Simulation summary

Q: What does LDA give for V_Se^{0} in rhombohedral TlBiSeTe (R3m, No. 160) (relative to the pure elements, supercell of 28 atoms) (remark: doubtful)?
A: The defect formation enthalpy ΔHf is 1.71 eV.

Task: estimate the MS2 result for the (11-20) surface of trigonal In2AsSb (P3m1, No. 156) (slab thickness = 4.4 Å).
Answer: valence band maximum below the vacuum level 5.26 eV

Task: estimate the HSE06@PBE result for the (100) surface of tetragonal RbGaF4 (I-4m2, No. 119) (slab thickness = 11.1 Å).
Answer: calculated minimum direct energy gap 7.522 eV

Q: What does LAK give for WTeMo2O12 (Cm) (remark: doubtful: it includes the strain energy of another functional's geometry)?
A: The formation energy from the elements is -1.91 eV atom⁻¹.

Task: estimate the SevenNet-0 (machine-learned potential) result for In substituting for Si in WGeSi (I4mm) (1 in 9).
Answer: substitution energy 1.72 eV

Q: What does HSEsol give for the (001) surface of monoclinic HfTiO4 (P2/c, No. 13) (slab thickness = 7.6 Å)?
A: The calculated energy gap is 3.81 eV.
Experimentally, HfTiO4 (orthorhombic, Pbcn) has an optical gap of 3.42 eV (film, annealed, indirect allowed transition, XPS Hf:Ti 0.38:0.62, optical absorption).

Q: What does PBE give for a (10-10)-oriented film of ZrN (around 8 Å in thickness)?
A: The average DOS within approximately ±0.2 eV of the Fermi level is 0.396 states/eV per atom.

Task: estimate the MACE-MPA-0 (machine-learned potential) result for Ti_In in hexagonal InGa2N3 (P6_3mc, No. 186) (sublattice concentration 1/6).
Answer: substitution energy -3.22 eV

Q: What does PET-OMat-S+D3(BJ) (machine-learned potential) give for Ga substituting for Al (4-fold site) in Al2CS (P3m1) (1 in 18)?
A: The substitution energy is 0.80 eV.

Task: estimate the SevenNet-0 (machine-learned potential) result for V_C^{0} in Hf2CSn MAX phase (relative to the pure elements, supercell of 32 atoms).
Answer: defect formation enthalpy ΔHf 2.86 eV

Task: estimate the PBE result for N_O (next to 1 W) in tetragonal WMoO6 (P4cc, No. 103) (sublattice concentration 1/24).
Answer: total magnetic moment per cell 1 μB and maximum site-projected spin moment 0.441 μB

Task: estimate the r2SCAN+D3(BJ) result for the (100) surface of orthorhombic SnPbGe2 (Pmn2_1, No. 31) (slab thickness = 6.6 Å).
Answer: E_vac − EF 4.82 eV